Computed values

According to harmonic transition-state theory on RPBE//rev-vdW-DF2, the reaction RuH(PF2)2(PF3)2* → RuH(PF2)(PF3)2* + PF2* on Ru(0001) (remark: a bond is so stretched that an adsorbate may be little more than its pieces; the saddle has no imaginary mode on a rigid slab; the path may not begin at the reactant's pose) has a log10 of the forward rate constant in s⁻¹ (200 °C) of 11.1, a log10 of the forward rate constant in s⁻¹ (300 °C) of 11.3 and a log10 of the forward rate constant in s⁻¹ (400 °C) of 11.5. According to harmonic transition-state theory on r2SCAN+rVV10//rev-vdW-DF2, the surface reaction CHCC_ads → CCC_ads + H_ads on single-crystal Mo(111) (remark: the same calculation in rev-vdW-DF2 missed its lab check on barriers) has a log10 of the forward rate constant in s⁻¹ (200 °C) of 0.6, a log10 of the forward rate constant in s⁻¹ (300 °C) of 2.7, a log10 of the forward rate constant in s⁻¹ (400 °C) of 4.2 and a log10 of the backward rate constant in s⁻¹ (300 °C, per site at unit coverages) of 6.5.